Task: estimate the SevenNet-l3i5 (machine-learned potential) result for a neutral Sr vacancy (site 3 of 3) in BaSr7Ti8O24 in Pm-3m (40-atom cell, from the pure elements).
Answer: formation energy 8.20 eV